Computed values

tetragonal ScRh2Si2(100) slab (space group I4/mmm), slab thickness = 5.9 Å by LDA → mean density of states in a window of roughly ±0.2 eV centred on E_F 0.516 states/eV per atom
hexagonal LaPtPdIn(10-10) slab (space group P63mc), slab thickness = 8.0 Å by r2SCAN+SOC → mean density of states in a window of roughly ±0.2 eV centred on E_F 0.558 states/eV per atom
tetragonal Ti2Rh4Ni2B (space group I4/mmm) by r²SCAN → mean density of states in a window of roughly ±0.2 eV centred on E_F 0.638 states/eV per atom
Co3Ga2Ge2 (space group Immm), (100) surface, 3.9 Å film by r²SCAN → mean density of states in a window of roughly ±0.2 eV centred on E_F 0.705 states/eV per atom
monoclinic Ir2In5(001) slab (space group C2/c), slab thickness = 3.8 Å by BEEF-vdW → mean density of states in a window of roughly ±0.2 eV centred on E_F 0.633 states/eV per atom
Sc2FeAg (space group P4/mmm), (110) surface, 8.8 Å film by LDA (remark: doubtful) → mean density of states in a window of roughly ±0.2 eV centred on E_F 1.006 states/eV per atom
SrPtAl2Si (space group I4mm), (100) surface, 6.3 Å film by PBEsol (remark: doubtful) → mean density of states in a window of roughly ±0.2 eV centred on E_F 0.508 states/eV per atom
monoclinic Au5In(110) slab (space group P2/m), slab thickness = 11.4 Å by LDA (remark: doubtful: the cells may differ in a second way, such as a distortion that only some of them made, so their differences needn't come from the stated change) → mean density of states in a window of roughly ±0.2 eV centred on E_F 0.280 states/eV per atom
orthorhombic TiSi(010) slab (space group Cmcm), slab thickness = 18.6 Å by vdW-DF2 → mean density of states in a window of roughly ±0.2 eV centred on E_F 0.742 states/eV per atom
V2MnPd8 (space group C2/m), (100) surface, 13.2 Å film by r2SCAN+rVV10 → mean density of states in a window of roughly ±0.2 eV centred on E_F 0.704 states/eV per atom, spin polarization around the Fermi energy 43.62 %, largest on-site spin moment 4.334 μ_B
rhombohedral BaAgF6(11-20) slab (space group R-3m), slab thickness = 3.8 Å by BLYP → mean density of states in a window of roughly ±0.2 eV centred on E_F 0.294 states/eV per atom
tetragonal Sc2NbZn(110) slab (space group P4/mmm), slab thickness = 6.5 Å by PBEsol → mean density of states in a window of roughly ±0.2 eV centred on E_F 1.162 states/eV per atom